EuCdGeS₄ [Ama2] was studied in optB88-vdW, where its Eu spin moment equals 6.75 μ_B.
Within vdW-DF3-opt2, europium hexaboride [Pm3̄m] is found to have a Eu spin moment of 6.65 μ_B.